Calculated properties

According to HSE06, ordered AlAs0.25P0.25Sb0.5 (C2, monoclinic) has a hole mass (harmonic mean over directions) of 0.301 m_e and an energy of mixing from Al2AsSb and Al2PSb in the I-42d structure of 1.092 meV/atom.

At the r2SCAN level, a film, in (100) orientation, of Ni5Ge (≈11 Å thick, Ni → Co substitution at the outermost Ni sites) (remark: doubtful) shows a work function of 4.3 eV.

At the HSE06 level, HfGeN2O(010) surface (Cc, monoclinic) (12.3 Å thick film) shows an electron affinity of 2.6 eV.

According to PBEsol, Zr5Te4(101) surface (I4/m, tetragonal) (10.8 Å thick film) has a surface energy of 1.4 J/m2.

According to TM, ordered Mg0.5Cd0.5S (P-4m2, tetragonal) has an energy of mixing from CdS and MgS in the F-43m structure of -1.971 meV/atom.

At the EV93 level, a neutral missing tellurium atom (next to 3 In) in a sheet of InSbSeTe2 (35-atom host supercell) (remark: doubtful) shows an electron affinity of 4.0 eV.

At the TASK level, a carbon dopant on an oxygen site (site 4 of 5) in CaGe2O5 (P-1, triclinic) (dopant: C, 10%) shows a net spin moment of the cell of 2 μB and a largest spin moment on one atom of 0.907 μB.

At the r2SCAN level, FePt2(10-10) surface (P-62m, hexagonal) (19.1 Å thick film) shows a work function of 5.0 eV.